Calculated properties

Ag5Cu(010) slab in Amm2, 7.0 Å slab; r2SCAN; density of states within about 0.2 eV of the Fermi level: 0.304 states/eV per atom
LuFeNO in P4/mmm; PBEsol+SOC; density of states within about 0.2 eV of the Fermi level: 0.674 states/eV per atom; largest spin moment on one atom: 3.347 μB; largest orbital moment on one atom, in size: 0.088 μB
NiV2S4(010) slab in C2/m, 7.9 Å slab; HSE06; density of states within about 0.2 eV of the Fermi level: 0.290 states/eV per atom
Mg5Rh4Ga2 in P-1, (001) surface, 7.5 Å film; HSE06; density of states within about 0.2 eV of the Fermi level: 0.325 states/eV per atom